DFT results

In2O3 (bixbyite), (111) surface, no adsorbates, reaction In(OCH3)* + CH3OH(g) → In(OCH3)2* + H* (on O) at a top In atom (originally bonded to 5 O), 1.78 nm² slab cell by ωB97M-V//r²SCAN+rVV10 (remark: not checked against measurements; a state may be metastable) → reaction energy for uptake of the ligand -0.95 eV
InF3(01-12) surface, reaction In(NMe3)* + NMe3(g) → In(NMe3)2* at a top In atom (originally bonded to 6 F), 1.17 nm² slab cell by ωB97M-V//r²SCAN+rVV10 (remark: not checked against measurements; a state may be metastable) → reaction energy for uptake of the ligand 0.20 eV